Simulation summary

NaCe2Y5Th2N10 (P3m1), compare: mixture by PBEsol against the same mixture relaxed again => energy in PBEsol above the mixture of its competing phases 63 meV per atom
W₃SeF₁₆ (#1) by DD-RSH-CAM with spin-orbit coupling => calculated excess of the least direct gap over the band gap by DD-RSH-CAM 0.07 eV
TiGe₂O₆ (#136) by DD-r2SCANH with spin-orbit coupling => calculated band gap 3.94 eV
GaCo₄Fe₂Ti₃Ge₂ (101̄0) surface (#156) by r2SCAN meta-GGA => surface energy 2.44 J/m²
Ge7SiO16 (Cmmm) by r2SCAN+rVV10 => density 6.06 g/cm³, energy above competing phases 19 meV/atom, cohesive energy 5.31 eV/atom
Y2Ir5B2 (R-3m) by r2SCAN meta-GGA => shear modulus 103 GPa, Young's modulus 269 GPa
Ti7In2B12 (P-6m2) by DFT (PBEsol) => formation energy -0.97 eV per atom
La₃AsP₂ (#164) by r2SCAN+rVV10 => formation energy -1.82 eV per atom
NiRuSb6 (Pn-3), (110) surface, no spin by r2SCAN meta-GGA => surface energy 0.91 J/m²
BiP₅ (#146) by HSE06 hybrid DFT => calculated least direct gap 1.93 eV, calculated band gap with spin-orbit coupling 1.64 eV
Be₆Co₈Sr₂NaSi₂ (#123) by r2SCAN meta-GGA => net magnetic moment 0.00 μB per atom
Ba₅Nb₂O₁₁ (0 0 1) surface (#63) by r2SCAN meta-GGA => ionization potential 2.78 eV
Cr₄C₃N (#160) by r2SCAN meta-GGA => volume 8.3 Å³ per atom
Ta₄Si₃N₈ (#194) by r2SCAN meta-GGA => formation energy -0.87 eV per atom
Mg₄N₂S (#227) by r2SCAN+rVV10 => formation energy -1.17 eV per atom
Ga₄Co₅Ge (112̄0) surface (#166), slab: large by RPBE => adsorption energy of H by RPBE -0.19 eV, adsorption energy of Cl by RPBE -0.50 eV, adsorption energy of H less that of Cl by RPBE 0.31 eV
KBa₂NbO₆ (#62) by r2SCAN meta-GGA => hole self-trapping energy 1.31 eV, depth of the self-trapped hole's level 2.54 eV
RhSc₃S₆ (#43) by r2SCAN+rVV10 => formation energy -1.71 eV per atom
Na₂Ge₂Se₅ (#63) by HSE06 hybrid DFT => calculated least direct gap 2.66 eV, calculated band gap with spin-orbit coupling 2.57 eV
Zr₃Ca₂O₈ (1 0 0) surface (#12), slab: large by the study of adsorption in HSE06+D4 (starting from r2SCAN's structures) => adsorption energy of F by HSE06+D4 1.93 eV
Ir₆Ru₄Sb₁₁Te₉ (#1) by r2SCAN meta-GGA => net magnetic moment 0.00 μB per atom
Ru₂CaGe₂ (#70) by r2SCAN meta-GGA => formation energy -0.52 eV per atom
LiGeSeS (1 0 0) surface (#14), atoms: as cut by r2SCAN+rVV10 => semilocal ionisation energy 4.52 eV, semilocal electron affinity 2.52 eV
Li2MgGeSe4 (Pmn21) by QSGW with the vertex => band gap by QSGW with the vertex 3.83 eV, least direct gap by QSGW with the vertex 3.83 eV